Calculated properties

Q: What does SevenNet-0 (machine-learned potential) give for SnSc₆GeS₄ (C2/m, No. 12) (-2% [010] uniaxial strain)?
A: The ΔE vs. the undeformed cell is 1.260 meV atom⁻¹ and the longitudinal stress in uniaxial tension (+) or compression (−) is -1.078 GPa.

Q: What does PBEsol give for Ni₂IrTa (P4/mmm, No. 123)?
A: The lowest zone-centre optic mode frequency (negative when imaginary) is 122.5 1/cm.